DFT results

rhombohedral Pt-Co-Ni-Al compound PtCo2Ni2Al5 in R3m, No. 160 by DFT-PBEsol => density 7.740 g/cm³, mean distance to the nearest neighbour 2.448 Å, lattice constant a 4.087 Å, lattice constant c 25.14 Å, mean distance from the Pt site to its 8 nearest neighbours 2.554 Å
TiVAl in I4mm by DFT-PBEsol => density 4.629 g/cm³, mean distance to the nearest neighbour 2.650 Å, lattice constant a 3.178 Å, lattice constant c 8.934 Å, mean distance from the Ti site to its 12 nearest neighbours 2.827 Å
orthorhombic cobalt gold copper germanide (CoAu2CuGe2) in Immm, No. 71 by DFT-PBEsol => density 12.23 g/cm³, mean distance to the nearest neighbour 2.523 Å, lattice constant a 3.604 Å, lattice constant b 4.051 Å, lattice constant c 12.31 Å, mean distance from the Ge site to its 9 nearest neighbours 2.625 Å
orthorhombic hafnium tungsten oxide (HfW3O8) in C222, No. 21 by DFT-r2SCAN => density 10.42 g/cm³, mean distance to the nearest neighbour 1.986 Å, lattice constant a 5.651 Å, lattice constant b 8.549 Å, lattice constant c 5.662 Å, mean distance from the W site to its 6 nearest neighbours 2.033 Å
trigonal Re2VS4Se2 in P3m1, No. 156 by rev-vdW-DF2 => density 6.803 g/cm³, mean distance to the nearest neighbour 2.427 Å, lattice constant a 3.277 Å, lattice constant c 18.62 Å, mean distance from the Re site to its 6 nearest neighbours 2.401 Å
hexagonal zirconium(IV) telluride in P6_3mc, No. 186 by r2SCAN+D3(BJ) => density 6.087 g/cm³, mean distance to the nearest neighbour 2.903 Å, lattice constant a 3.987 Å, lattice constant c 13.73 Å, mean distance from the Zr site to its 6 nearest neighbours 2.904 Å [experiment: ZrTe2 (P-3m1): density = 6.38 g/cm³]
cubic titanium boride (TiB12) in Fm-3m, No. 225 by DFT-r2SCAN => density 2.983 g/cm³, mean distance to the nearest neighbour 1.748 Å, lattice constant a 7.340 Å, mean distance from the Ti site to its 24 nearest neighbours 2.726 Å
Gd6As2P3Te in C2/m by DFT-PBEsol => density 7.520 g/cm³, mean distance to the nearest neighbour 2.837 Å, lattice constant a 17.83 Å, lattice constant b 4.077 Å, lattice constant c 8.209 Å, β of the conventional cell 103.6 °